CoFe₆Rh (P4/mmm, tetragonal)
functional: r²SCAN
wavelength (dip in reflectance): 400 nm
reflectance (dip in reflectance): 50 %

Heusler AlHfRh₂
functional: r²SCAN
wavelength (dip in reflectance): 490 nm
reflectance (dip in reflectance): 29 %

La6Sb3As2P (C2/m)
functional: r²SCAN+rVV10
wavelength (dip in reflectance): 560 nm
reflectance (dip in reflectance): 31 %

Ca₂S₃Y (Immm, orthorhombic)
functional: r²SCAN
wavelength (dip in reflectance): 590 nm
reflectance (dip in reflectance): 2 %

Ba₄Bi₃InO₁₂ (Im3̄m, cubic)
functional: r²SCAN
wavelength (dip in reflectance): 720 nm
reflectance (dip in reflectance): 2 %

Ba₃NSn (P6₃/mmc, hexagonal)
functional: r²SCAN+rVV10
wavelength (dip in reflectance): 500 nm
reflectance (dip in reflectance): 28 %

Al₅LaZn₂ (Immm, orthorhombic)
functional: r²SCAN
wavelength (dip in reflectance): 630 nm
reflectance (dip in reflectance): 65 %

Hf₆Sb₂Ti (P6̄2m, hexagonal)
functional: r²SCAN
wavelength (dip in reflectance): 690 nm
reflectance (dip in reflectance): 53 %

Ga₄LaNi₃ (P4/mmm, tetragonal)
functional: r²SCAN
wavelength (dip in reflectance): 420 nm
reflectance (dip in reflectance): 45 %

CaSi₂Y₂ (P4/mbm, tetragonal)
functional: r²SCAN
wavelength (dip in reflectance): 490 nm
reflectance (dip in reflectance): 42 %

Mg₃Pt₂Zn₄ (P3̄m1, trigonal)
functional: r²SCAN
wavelength (dip in reflectance): 510 nm
reflectance (dip in reflectance): 38 %

La₂PdPt (Amm2, orthorhombic)
functional: r²SCAN
wavelength (dip in reflectance): 510 nm
reflectance (dip in reflectance): 40 %

La2NiP2 (P63/mmc)
functional: r²SCAN
wavelength (dip in reflectance): 410 nm
reflectance (dip in reflectance): 30 %

Ni₄TiZn (F4̄3m, cubic)
functional: r²SCAN
wavelength (dip in reflectance): 620 nm
reflectance (dip in reflectance): 57 %

CoMnNbRu (F4̄3m, cubic)
functional: r²SCAN
wavelength (dip in reflectance): 580 nm
reflectance (dip in reflectance): 54 %

Ru₃Ti₂V (P4/mmm, tetragonal)
functional: r²SCAN
wavelength (dip in reflectance): 400 nm
reflectance (dip in reflectance): 60 %

LaAgZn2 (F-43m)
functional: r²SCAN
wavelength (dip in reflectance): 410 nm
reflectance (dip in reflectance): 42 %

Ca₂La₃Ni₂ (C2/m, monoclinic)
functional: r²SCAN
wavelength (dip in reflectance): 400 nm
reflectance (dip in reflectance): 46 %

AgAu₂PtSc₄ (R3̄m, rhombohedral)
functional: r²SCAN
wavelength (dip in reflectance): 450 nm
reflectance (dip in reflectance): 27 %

Ir₂La₆RhRu (R3, rhombohedral)
functional: r²SCAN
wavelength (dip in reflectance): 560 nm
reflectance (dip in reflectance): 48 %

La4AsSeS2 (P2/m)
functional: r²SCAN+rVV10
wavelength (dip in reflectance): 620 nm
reflectance (dip in reflectance): 8 %

Al₁₂Ga₂Zn₅ (Immm, orthorhombic)
functional: r²SCAN
wavelength (dip in reflectance): 690 nm
reflectance (dip in reflectance): 75 %

N₆Nb₄Y (Cmcm, orthorhombic)
functional: r²SCAN
wavelength (dip in reflectance): 420 nm
reflectance (dip in reflectance): 30 %

CuGaPdZr (F4̄3m, cubic)
functional: r²SCAN
wavelength (dip in reflectance): 410 nm
reflectance (dip in reflectance): 38 %

Cu₄RuSc₅ (P4/mmm, tetragonal)
functional: r²SCAN
wavelength (dip in reflectance): 420 nm
reflectance (dip in reflectance): 33 %

ScNiPtGa (P-6m2)
functional: r²SCAN
wavelength (dip in reflectance): 470 nm
reflectance (dip in reflectance): 41 %

GaMgZn₆ (Pmm2, orthorhombic)
functional: r²SCAN
wavelength (dip in reflectance): 570 nm
reflectance (dip in reflectance): 78 %

Au₃Ba₂Ge₄Zn (P4̄m2, tetragonal)
functional: r²SCAN
wavelength (dip in reflectance): 570 nm
reflectance (dip in reflectance): 45 %

La2NiPtN (P4/mmm)
functional: r²SCAN
wavelength (dip in reflectance): 420 nm
reflectance (dip in reflectance): 37 %

La2RhPd3Si4 (P-4m2)
functional: r²SCAN
wavelength (dip in reflectance): 530 nm
reflectance (dip in reflectance): 44 %

monostrontium ruthenate (P6₃/mmc, hexagonal)
functional: r²SCAN
wavelength (dip in reflectance): 470 nm
reflectance (dip in reflectance): 13 %

NbScZn₁₇ (R3m, rhombohedral)
functional: r²SCAN
wavelength (dip in reflectance): 540 nm
reflectance (dip in reflectance): 55 %